Zr2Ni in I4/mcm (at 6 GPa) was studied in GGA-PBEsol, where its lowest zone-center optical phonon frequency (negative if imaginary) equals 132.9 cm⁻¹. Sr₂ScNbO₆ in Amm2, No. 38 was studied in GGA-PBEsol, where its lowest zone-center optical phonon frequency (negative if imaginary) equals 59.51 cm⁻¹, its direction-averaged optical dielectric constant equals 4.894 and its n_∞ (orientational average) equals 2.212. SrAl₄ in I4/mmm, No. 139 (+3% [001] uniaxial strain) was studied in PET-MAD-S 1.6 (machine-learned potential), where its lowest zone-center optical phonon frequency (negative if imaginary) equals 103.0 cm⁻¹. Within GGA-PBEsol, CsCuO₂ in Cmcm, No. 63 (+0.75% biaxial strain parallel to (001)) is found to have a lowest zone-center optical phonon frequency (negative if imaginary) of 54.10 cm⁻¹.